Computed values

formula; case; functional; mean bond length from Fe to the ligand's carboxyl O [Å]; mean bond length from Fe to water [Å]; number of hydrogen bonds donated to the outer waters; number of hydrogen bonds accepted from the outer waters
aqueous [Fe(C2O4)2(H2O)2]²⁻; "octahedral, quintet, ligand bound by 4 carboxyl O; ligand, in any protonation state: oxalate"; B3LYP-D4/C-PCM with 12 explicit outer waters; 2.137; 2.188; 4; 10